According to r2SCAN+rVV10, the reaction Ga-O + H2O → Ga-OH + H-O of one molecule with one Ga-O bond in amorphous phase of InGaZnO4 (at one 1.87 Å bond picked as typical, with the attacked Ga bonded to 5 O, and the leaving O to 1 Ga, 2 Zn and 1 In at angles of 103°, 106° and 131° to the bond, with the molecule beside it, before it reacts) (remark: a learned potential made the glass; other bonds change too) has a Ga–O distance (attacked atom to leaving atom) of 1.86 Å, a distance between the attacked Ga and the O of the molecule of 3.83 Å, an O–H distance (O from the molecule, H the transferred atom) of 0.98 Å and an interatomic distance between the departing O and the migrating H of 4.04 Å.